Cd4ZnS4Se [R3m, no. 160], ε_biax = +3.6% in the (0001) plane by rev-vdW-DF2 => energy relative to the unstrained cell 18.36 meV/atom, mean in-plane stress, positive in tension 3.130 GPa
scheelite ZrGeO4, ε_biax = +1.6% in the (100) plane by rigid-ion Morse (force field) => energy relative to the unstrained cell 7.067 meV/atom, mean in-plane stress, positive in tension 6.428 GPa
half-Heusler HfPdSn, ε_biax = +2.4% in the (111) plane by PET-OMat-S (machine-learned potential) => energy relative to the unstrained cell 16.28 meV/atom, mean in-plane stress, positive in tension 4.898 GPa
Ga3Al2N4P [R3m, no. 160], ε_biax = +0.5% in the (10-10) plane by HSE12 => energy relative to the unstrained cell 0.662 meV/atom, mean in-plane stress, positive in tension 1.749 GPa
rock-salt CdS [Fm-3m], +1% uniaxial strain along [111] by MACE-MPA-0 (machine-learned potential) => energy relative to the unstrained cell 0.513 meV/atom, uniaxial stress, positive in tension 0.794 GPa
Sn2CGe [P63mc, no. 186], ε_biax = -1.2% in the (10-10) plane by PET-OMat-S (machine-learned potential) => energy relative to the unstrained cell 2.442 meV/atom, mean in-plane stress, positive in tension -1.385 GPa
Pd2Ni [I4/mmm, no. 139], +2% strain applied along the [001] axis by SevenNet-l3i5 (machine-learned potential) (remark: doubtful: it relaxed to a cell whose proportions differ from the given one's by over 8%) => energy relative to the unstrained cell 1.240 meV/atom, uniaxial stress, positive in tension 1.415 GPa
face-centered cubic Pd, ε_biax = +0.8% in the (110) plane by GFN1-xTB (tight binding) => energy relative to the unstrained cell 0.418 meV/atom, mean in-plane stress, positive in tension 0.684 GPa
Na3InP2 [Ibam, no. 72], ε_biax = -1% in the (001) plane by PBEsol => energy relative to the unstrained cell 0.594 meV/atom, mean in-plane stress, positive in tension -0.390 GPa
2H-WS2 [P63/mmc], +1% uniaxial strain along [1-100] by optB86b-vdW => energy relative to the unstrained cell 1.229 meV/atom, uniaxial stress, positive in tension 2.251 GPa
MgAg2SiSe4 [I-42m, no. 121], -1.5% strain applied along the [001] axis by PET-MAD-S 1.6 (machine-learned potential) => energy relative to the unstrained cell 0.618 meV/atom, uniaxial stress, positive in tension -0.524 GPa
InAlO3 [R3m, no. 160], +0.5% strain applied along the [11-20] axis by r²SCAN => energy relative to the unstrained cell 0.161 meV/atom, uniaxial stress, positive in tension 1.097 GPa
KTl2TaO4 [Cm, no. 8], -1.5% biaxial strain parallel to (001), zero out-of-plane strain by PBEsol => energy relative to the unstrained cell 1.805 meV/atom, mean in-plane stress, positive in tension -0.956 GPa
RbCdSbBr3Cl3 [P1], +1.6% uniaxial strain along [100] by BLYP => energy relative to the unstrained cell 0.514 meV/atom, uniaxial stress, positive in tension 0.224 GPa
ScCu4In [F-43m], +2.4% uniaxial strain along [001] by PET-OMat-S (machine-learned potential) => energy relative to the unstrained cell 2.841 meV/atom, uniaxial stress, positive in tension 2.502 GPa
MgCdZn2S4 [P-42m, no. 111], +2% biaxial strain parallel to (001), zero out-of-plane strain by PBEsol => energy relative to the unstrained cell 7.293 meV/atom, mean in-plane stress, positive in tension 2.631 GPa
Sc3BiSeTe5 [Cm, no. 8], ε_biax = -1% in the (100) plane by vdW-DF2 => energy relative to the unstrained cell 1.670 meV/atom, mean in-plane stress, positive in tension -0.744 GPa
trigonal Se, +1.6% biaxial strain parallel to (11-20), zero out-of-plane strain by rev-vdW-DF2 => energy relative to the unstrained cell 3.011 meV/atom, mean in-plane stress, positive in tension 1.234 GPa
Sn2GeSi5 [P3m1, no. 156], +1.6% biaxial strain parallel to (0001), zero out-of-plane strain by HSE06 => energy relative to the unstrained cell 6.983 meV/atom, mean in-plane stress, positive in tension 2.818 GPa
K2Li4LaAcAs4 [C2/m, no. 12], ε_biax = +0.5% in the (001) plane by r²SCAN => energy relative to the unstrained cell 0.278 meV/atom, mean in-plane stress, positive in tension 0.348 GPa
monoclinic Cu2SiS3, +3.6% strain applied along the [001] axis by PET-MAD-S 1.6 (machine-learned potential) => energy relative to the unstrained cell 6.887 meV/atom, uniaxial stress, positive in tension 3.562 GPa
Mg2PN3 [Cmc21], -1% biaxial strain in the (100) plane by PBEsol => energy relative to the unstrained cell 1.871 meV/atom, mean in-plane stress, positive in tension -2.769 GPa
SnSi6C [Pm, no. 6], ε_biax = -2.25% in the (100) plane by WC => energy relative to the unstrained cell 13.85 meV/atom, mean in-plane stress, positive in tension -5.505 GPa
CaO2 [Pna21, no. 33], ε_biax = -2% in the (001) plane by PBEsol => energy relative to the unstrained cell 5.176 meV/atom, mean in-plane stress, positive in tension -3.438 GPa
Cs2RbTlPd2S4 [Cm, no. 8], shear strain of +1.12% between the [001] and [010] directions by PBEsol => energy relative to the unstrained cell 0.254 meV/atom, shear stress 0.270 GPa
8H-SiC [P63mc], -1.5% uniaxial strain along [0001] by PET-MAD-S 1.6 (machine-learned potential) => energy relative to the unstrained cell 3.757 meV/atom, uniaxial stress, positive in tension -7.712 GPa
K2TlVSe4 [I-42m, no. 121], -1% strain applied along the [001] axis by PBEsol => energy relative to the unstrained cell 0.527 meV/atom, uniaxial stress, positive in tension -0.580 GPa
MgGeP2O8 [C2/m, no. 12], +2% uniaxial deformation along [001], cell otherwise fixed by PBEsol => energy relative to the unstrained cell 1.547 meV/atom, uniaxial stress, positive in tension 2.294 GPa
R-Nb2O5 [C2/m], -3% uniaxial strain along [001], other dimensions held by PET-OMat-S (machine-learned potential) => energy relative to the unstrained cell 10.04 meV/atom, uniaxial stress, positive in tension -8.021 GPa
Zr2Fe2Al [Immm, no. 71], +1.5% strain applied along the [100] axis by SevenNet-l3i5 (machine-learned potential) => energy relative to the unstrained cell 1.241 meV/atom, uniaxial stress, positive in tension 1.676 GPa
HfZrO4 [Pc], +1% biaxial strain in the (001) plane, other dimensions held by PET-OMat-S+D3(BJ) (machine-learned potential) => energy relative to the unstrained cell 3.527 meV/atom, mean in-plane stress, positive in tension 4.989 GPa
Ca3Cu2Zn2P4 [P-3m1, no. 164], -3% strain applied along the [0001] axis by r2SCAN+rVV10 => energy relative to the unstrained cell 5.820 meV/atom, uniaxial stress, positive in tension -3.376 GPa